Within LDA, ordered TaW0.5Mo0.5Se4 (Pmm2, #25) (+3.6% biaxial strain in the (010) plane, other dimensions held) is found to have an energy relative to the unstrained cell of 32.61 meV/atom and a mean in-plane stress, positive in tension of 6.774 GPa.